First-principles data

DFT-HSE06 gives V2OH2F2 [C2/c] ([010], [001] shear strain component = +3.6%) (remark: doubtful) an effective mass of electrons of 2.86 m_e. DFT (LDA) predicts that Cs2ReF6 (cesium hexafluororhenate(IV)) [P-3m1] has a V/N of 17 Å³/atom. r²SCAN+SOC gives InGa2 [I4/mmm] a formation energy from the elements of 0.1 eV/atom. DFT-r2SCAN predicts that Co2Pt2PdMn2Ni [C2/m] has a bulk modulus B0 of 178 GPa. DFT-HSE06 predicts that Ca4SbS2Cl [I4/mmm] (at the lattice parameters of Ca4AsS2Cl) has a bulk modulus B0 of 59 GPa. r²SCAN+rVV10 predicts that C2N4O4S3 [C2/c] (at 4.5 GPa) has an effective mass of electrons of 2.26 m_e. vdW-DF gives Zn3SSeTe [Imm2] (uniaxially strained by +3% along [010]) an effective mass of electrons of 0.12 m_e. DFT-PBEsol gives Cd3Zn3S2Te4 [Pm] a calculated energy band gap of 0.2 eV. DFT-PBEsol predicts that BaCaMnZn2As2O2 [I4mm] has a magnetization M of 0.5 μ_B/atom. DFT (LDA) predicts that Cr2PdTe6 [P-31m] has a magnetization M of 0.6 μ_B/atom. DFT (LDA) predicts that Ti2Rh [I4/mmm] ([001] axis strained by +3%, remaining dimensions unchanged) has a near-Fermi-level density of states (DOS, window half-width ≈ 0.2 eV) of 0.510 states/eV per atom and a Fermi-surface average of vF of 3.901 10⁵ m/s. DFT-PBEsol gives Mn5Pt4Au [P4/mmm] (AFM, alternating (110) planes) a near-Fermi-level density of states (DOS, window half-width ≈ 0.4 eV) of 0.777 states/eV per atom, a maximum site-projected spin moment of 3.631 Bohr magnetons and a total energy relative to the ferromagnetically initialized calculation of -264.7 meV per Mn atom. DFT-HSE06 predicts that AgCuSnTe3 [P21/m] (+1.6% uniaxial strain along [100], other dimensions held) has a near-Fermi-level density of states (DOS, window half-width ≈ 0.4 eV) of 0.370 states/eV per atom. DFT-r2SCAN predicts that Rh4Pt6Ni2CuAu3 [P1] (remark: doubtful: it includes the strain energy of another functional's geometry) has a formation energy from the elements of 0.0 eV/atom. DFT (LDA) predicts that Ge2Bi2S5 [P-3m1] (+2.4% biaxial strain parallel to (0001), zero out-of-plane strain) has an E(ε) − E(0) of 10.09 meV/atom and a direction-averaged in-plane stress σip (positive for tension) of 3.065 GPa. TPSS gives Zr2Ni3Cu3 [R32] (remark: doubtful: it includes the strain energy of another functional's geometry) a formation energy from the elements of -0.3 eV/atom. PET-OMat-S (machine-learned potential) predicts that CaPd3Ge [Imma] has a V/N of 19 Å³/atom. DFT (LDA) predicts that MnAl2Ge [Cmcm] (spins ferromagnetic) has a near-Fermi-level density of states (DOS, window half-width ≈ 0.4 eV) of 0.576 states/eV per atom and a maximum site-projected spin moment of 0.000 Bohr magnetons. PET-OMat-S (machine-learned potential) predicts that SrB6 (strontium boride) [Pm-3m] (uniaxially strained by -2.25% along [110]) (remark: without LO-TO splitting) has an ω_max(Γ) of 1207 cm-1. rev-vdW-DF2 predicts that MgRu2CoC [P4/mmm] has a V/N of 12 Å³/atom. rev-vdW-DF2 predicts that Lu2S3 (lutetium sesquisulfide) [R-3m] (+1% equibiaxial strain in (0001)) has a V/N of 25 Å³/atom. DFT-HSE06 gives HfZr7C4As [R3m] a near-Fermi-level density of states (DOS, window half-width ≈ 0.4 eV) of 0.279 states/eV per atom. rVV10 predicts that TaWS2Se2 [P-3m1] has a lowest optical phonon frequency at Γ (imaginary shown as negative) of 13.62 cm-1. HSE06+D3 predicts that Ge2S3H2 [R-3] (+0.75% equibiaxial strain in (0001)) has an a of 9.922 angstrom, a unit-cell parameter c of 21.61 angstrom, a D_calc of 2.633 g/cc, a nearest-neighbor distance averaged over all atoms of 1.820 angstrom, a minimum first-shell distance around H of 1.519 angstrom and a first-shell H bond distance (max.) of 1.527 angstrom.